ordered Mg0.5Zn0.5O (P4/mmm, #123); DFT-PBE (remark: doubtful: it includes the strain energy of another functional's geometry); mixing enthalpy with respect to Fm-3m MgO and Fm-3m ZnO -6.722 meV atom⁻¹